Simulation summary

[r2SCAN with semicore states] a-In–Ga–Zn–O with cation ratio In:Ga:Zn = 1:3:6, Zn atom (bonded to 4 O at 2.00 to 2.19 Å), quenched structure 5, no defects (remark: such values missed their lab check; a learned potential made the glass): ⁶⁷Zn quadrupolar coupling constant C_Q = 20.5 MHz
[RPBE//r2SCAN+rVV10] Si(110):H (1 H per top Si), etch step (*Si)(*SiH)2Si• + Br2(g) → (*Si)(*SiH)2SiBr + Br(g) (the dangling bond taking Br from Br2), 1.25 nm² surface cell (remark: not checked against measurements; without the halogen atom's spin-orbit coupling): ΔE (separated reactants → separated products) = -0.97 eV, adsorbed product complex energy with respect to the isolated reactants = -1.24 eV
[r2SCAN+rVV10//rev-vdW-DF2] HI adsorbed on Al-terminated RuAl(100) precovered with 5.6 I per nm², 1.07 nm² cell (remark: the same calculation in rev-vdW-DF2 missed its lab check on clean surfaces; an adsorbed state may be short-lived): adsorption energy E_ads (negative = bound) = -0.52 eV
[r²SCAN] TaSi₂ (P6₂22), C40 crystal, shear plane (0001), shear direction [-12-10], cell otherwise free to relax: lowest q = 0 optic-mode frequency at shear strain γ = 20% (negative for an unstable mode) = 1.98 THz
[HSE06 ΔSCF on r2SCAN geometries] non-crystalline In₂O₃, O atom (neighbours In at 2.00 Å (which has 5 O), In at 2.07 Å (5 O), In at 2.12 Å (5 O)), quenched structure 5, no defects (remark: not checked against measurements; a learned potential made the glass): ΔEB(O 1s) with respect to the pristine-film O average = -0.07 eV
[r2SCAN on r2SCAN+rVV10 geometries] polar o-phase (Pca21) Hf₀.₅Zr₀.₅O₂ (100) film with 4 layers of metal ions and vacuum on both sides, polar along c, Hf and Zr ordered in alternate layers, after adsorption of 2 H₂O on each face of the 26 Å² cell (remark: not checked against measurements): E_form from bulk monoclinic P21/c and free molecular H₂O at 0 K = 8.0 meV per cation
[r²SCAN] zincite (ZnO), Ag_Zn–Si_Zn complex, charge +2, C1 symmetry, local vibrational mode: the 3rd highest of 4 (remark: its lab check passed, but had no case like this): ²⁸Si→³⁰Si isotope shift of the harmonic frequency for the defect's Si atom = -11.9 cm-1
[rev-vdW-DF2] atomic Al adsorbed on Al/Ir-terminated IrAl(110) precovered with 7.8 Cl per nm², surface cell area 1.02 nm² (remark: the surface itself rearranges; the layer rearranges into a higher form than its reference, and a lower one may exist; an adsorbed state may be short-lived): nearest surface Ir distance from adsorbate Al = 2.41 Å, minimum Al-Al bond length between adsorbate and surface = 2.83 Å